A C atom (bonded to 3 H and C, and to Ti of the surface) of intact adsorbed AlEt3 on pristine C54 TiSi₂(001) (surface coverage 0.64 nm⁻²) was studied in r²SCAN+rVV10 (remark: the thin slab distorts; the surface is metastable, as it has a lower form), where its shortest C–H bond equals 1.09 Å, its d_max(C–H) equals 1.11 Å, its r(C-C) equals 1.53 Å, its C–Ti bond length to the surface equals 2.64 Å and its height h above the top non-H atom of the adsorbate-free slab equals 2.6 Å.

the decomposition of surface-bound CH₃CHO to surface-bound CH₃CO and hydrogen adatom on Ru(101̄5) was studied in harmonic transition-state theory on r²SCAN+rVV10//rev-vdW-DF2 (remark: the same calculation in rev-vdW-DF2 missed its lab check on barriers), where its log₁₀ of the forward rate constant kf (s⁻¹) at 200 °C equals 12.7, its log₁₀ of the forward rate constant kf (s⁻¹) at 300 °C equals 12.9, its log₁₀ of the forward rate constant kf (s⁻¹) at 400 °C equals 13.1, its log10 of the reverse rate constant in s⁻¹ at 300 °C, per site at unit coverages equals 9.0 and its log10 of the reactive sticking coefficient at 300 °C equals 0.0.

a freestanding (111)-oriented cubic fluorite CeO₂ (Fm-3m) film 6 cation layers thick (before adsorption) was studied in PBEsol on r²SCAN+rVV10 geometries (remark: not checked against measurements), where its surface energy (mean of both faces) equals 0.8 J/m², its energy relative to the bulk cubic (fluorite, Fm-3m) phase equals 219.3 meV per cation and its absolute vacuum-level difference between the two surfaces equals 0.00 eV.

the gas-phase reaction Al(CH3CH2CH2CH2)(CH3)2 → Al(C2H5)(CH3)2 + C2H4 was studied in rev-vdW-DF2//PBE0-D3(BJ) (remark: the same calculation in ωB97M-V missed its lab check on main-group barriers), where its ΔH‡ at 298 K for one step equals 140.0 kJ/mol.

Within HSE06 ΔSCF, a Si atom (bonded to 1 O at 1.69 Å and 2 Ge at 2.46 to 2.47 Å; 0.0 Å from the defect's centre; at the Si0.75Ge0.25/SiO2 interface at the channel's lower face) at a Si dangling bond (backed by two Ge and one O) (charge -1; at the Si0.75Ge0.25/SiO2 interface at the channel's lower face) in a stack of HfO₂/SiO₂ on Si₀.₇₅Ge₀.₂₅(001) pseudomorphically strained to Si (remark: atoms' shifts narrowly missed their lab check; one small model of the interface; the alloy is an ordered stand-in; the frozen core made Si's shifts 12% too large in test molecules) is found to have a Si 2p binding energy shift referenced to the average in the interior of defect-free Si₀.₇₅Ge₀.₂₅ of -0.42 eV.

the reaction Ir(EtCp)* → Ir* + (EtCp)* on Si-terminated IrSi(011) (axes b < a < c) was studied in rev-vdW-DF2 (remark: this method puts whole depositions too far uphill), where its reaction energy relative to isolated adsorbed species, without coadsorbate interactions equals 1.34 eV.

Within HSE06 on r²SCAN geometries, 1/2[110](001) slip in cubic CaF₂ (Fm3̄m) (interplanar spacing 1.36 Å at the slip plane) (remark: not checked against measurements) is found to have an unstable stacking fault energy γ_usf with relaxation only normal to the slip plane of 1108 mJ/m².

Within transition-state theory on optB88-vdW//r²SCAN+rVV10, the reaction [C4H10O3Si]H* + MoO2Cl2 → [C4H10O3Si]MoOCl2(OH)* at a full inhibitor layer of butyltrihydroxysilane (bound by Si(nBu)(OH)3 → SiC4H11O3* + ½ H2; 5.6 per nm²) on bare TiN(100) slab (at a gas pressure of 10 Pa, in a 1.78 nm² simulation cell) (remark: not checked against measurements; a higher saddle may lie on the way; with estimated vibrations) is found to have an Arrhenius activation energy for reaction from the adsorbed state (400 °C) of 2.49 eV, a decadic logarithm of the rate coefficient in s⁻¹ for reaction out of the adsorbed state at 400 °C of -8.1, a log10 of the rate constant of the reverse reaction in s⁻¹ at 400 °C of 12.5 and a log10 of the forward turnover frequency in s⁻¹ at 400 °C, neglecting the reverse reaction of -18.0.